DFT results

Task: estimate the r2SCAN+rVV10 result for MgS₂O₆F₂ (P-3).
Answer: rms displacement at 298 K (Mg, c) 0.141 Å, rms displacement at 298 K (Mg, perpendicular to c) 0.102 Å, rms displacement at 298 K (S, c) 0.124 Å, rms displacement at 298 K (S, perpendicular to c) 0.105 Å, rms displacement at 298 K (O, c) 0.161 Å and rms displacement at 298 K (O, perpendicular to c) 0.123 Å

Q: What does r2SCAN give for V4SiTe4S4 (F-43m)?
A: The volume is 23.6 Å³ per atom.

Task: estimate the r2SCAN+rVV10 and r2SCAN result for Li₂SnSe₃ (lithium tin selenide) (Cc).
Answer: strongest Raman line 187 cm-1, strongest Raman line percent of area 30, strongest Raman line efficiency 1800 ×10⁻⁹ per cm per sr, total Raman efficiency 6000 ×10⁻⁹ per cm per sr and mean electronic permittivity 5.20

Task: estimate the r2SCAN result for Na₃B₃O₇H₂ (Pnma).
Answer: isochoric specific heat at 298 K 0.996 J/(g K)

Task: estimate the r2SCAN with spin–orbit coupling result for n-type conduction in La₃ONS₂ (C2/m).
Answer: Seebeck coefficient at 300 K (doping 1e+18 per cm³) -537 μV/K, Seebeck coefficient at 300 K (doping 1e+19 per cm³) -341 μV/K, Seebeck coefficient at 300 K (doping 1e+20 per cm³) -163 μV/K and Seebeck coefficient at 300 K (doping 1e+21 per cm³) -54 μV/K

Q: What does HSE06 with spin–orbit coupling give for valence-band holes in Si₂BP (I-42d)?
A: The Seebeck coefficient at 300 K (doping 1e+18 per cm³) is 485 μV/K, the Seebeck coefficient at 300 K (doping 1e+19 per cm³) is 291 μV/K, the Seebeck coefficient at 300 K (doping 1e+20 per cm³) is 129 μV/K and the Seebeck coefficient at 300 K (doping 1e+21 per cm³) is 43 μV/K.

Task: estimate the HSE06 with spin–orbit coupling result for holes in Ru2Si3 (Pbcn).
Answer: highest power factor over relaxation time (300 K) 2.5 ×10¹⁰ W/(m K² s), highest power factor over relaxation time (600 K) 6.7 ×10¹⁰ W/(m K² s) and highest power factor over relaxation time (900 K) 11 ×10¹⁰ W/(m K² s)

Task: estimate the r2SCAN+rVV10 result for BaIn₂Te₄ (barium indium telluride) (P4/nbm).
Answer: mean phonon frequency (Ba) 73 cm-1, mean phonon frequency (In) 116 cm-1 and mean phonon frequency (Te) 95 cm-1